Simulation summary

According to a calculation of effective masses (r²SCAN on HSE06's structure, without spin-orbit coupling), Sr7W4O19 (strontium tungsten oxide) [C2/m] has an electron density-of-states effective mass of 3.37 mₑ, a valence-band DOS effective mass of 9.99 mₑ, an avg. mh* of 12.08 mₑ, a closest approach in energy of the next band to the lowest conduction band in the vicinity of the CBM of 0.01 eV, a m*e along the lightest axis of 0.52 mₑ and an electron effective mass in the heaviest direction of 16.86 mₑ.